| Crystal | System | Functional | Remark | ΔE relative to the polar Pca2_1 film [meV per formula unit] |
|---|---|---|---|---|
| antipolar orthorhombic (Pbca) HfO2 with uncompensated vacancies on 3.12% of the O sites | clamped to the polar phase's (001) plane at +2% biaxial strain, in its own lowest orientation, Hf32O62 cell | DFT-PBEsol | not checked against measurements | -21.9 |
| monoclinic (P21/c) HfO2 with Y on 6.25% of the cation sites and compensating vacancies on 1.56% of the O sites | clamped to the polar phase's (111) plane at +1% biaxial strain, in its own lowest orientation, one quasi-random Hf30Y2O63 cell | DFT (r2SCAN) | not checked against measurements | 28.7 |